Formula & Space group & System & Method & Calculated bandgap [eV] \\
\hline
AlGaSb2 & No. 8 & +3.38% [100]/[010] shear strain & rSCAN & 0.0 \\